With HSE06, we obtain for AlB4N2P3 (R3m) a density of states within about 0.2 eV of the Fermi level of 0.105 states/eV per atom. Calculations on Ta2ReS4Se2 (P3m1) with r2SCAN+D3(BJ) (remark: doubtful: the run may have ended in a false, metastable or unconverged electronic or spin state) yield a density of states within about 0.2 eV of the Fermi level of 0.643 states/eV per atom, a spin polarisation near the Fermi level of 16.16 % and a largest spin moment on one atom of 0.601 μB.